First-principles data

slab model of the orthorhombic Pca21 Hf0.5Zr0.5O2 (100) surface (free-standing, 6 cation layers), +1.5% in-plane biaxial strain, no adsorbates, polar axis along [001], Hf and Zr on alternating planes by one-shot HSE06 on r²SCAN+rVV10 orbitals and geometries (remark: not checked against measurements; it may have no barrier to the lower form; only metastable; the k-mesh can miss a band edge) → electron affinity from the bulk CBM at the positive polar surface 2.89 eV, E_vac − E_CBM(bulk) at the negative polar face 3.06 eV
isolated slab with 6 metal-atom layers built from bulk non-polar Pbcn HfO2 in the (100) orientation, indexed with a = 4.9 Å, b = 5.7 Å, c = 5.2 Å, clean slab biaxially strained by +1.5% by r²SCAN+rVV10 (remark: not checked against measurements; the k-mesh can miss a band edge) → electron affinity from the bulk CBM, averaged over both surfaces 2.97 eV
freestanding TiO2 thin film with (110) surfaces and 2 cation layers derived from the orthorhombic α-PbO2-type structure (Pbcn), indices based on a 4.5 × 5.5 × 4.9 Å unit cell, bare surfaces by one-shot HSE06 on r²SCAN+rVV10 orbitals and geometries (remark: not checked against measurements; one-shot gaps come out too wide in this compound; the k-mesh can miss a band edge) → electron affinity from the bulk CBM, averaged over both surfaces 3.34 eV
a free-standing (110) film of 8 cation layers cut from monoclinic (P21/c) ZrO2, with 1 × (3 O replaced by 2 N) on each face per 39 Å² cell by r²SCAN+rVV10 (remark: not checked against measurements; the k-mesh can miss a band edge) → electron affinity from the bulk CBM, averaged over both surfaces 1.75 eV
isolated slab of 4 cation layers cleaved from bulk Fm-3m fluorite CeO2 parallel to (110), no adsorbates by one-shot HSE06 on r²SCAN+rVV10 orbitals and geometries (remark: not checked against measurements; one-shot gaps come out too wide in this compound; the k-mesh can miss a band edge) → EA (average of both surfaces) 1.61 eV, theoretical VBM–CBM gap (counting any surface states) 4.18 eV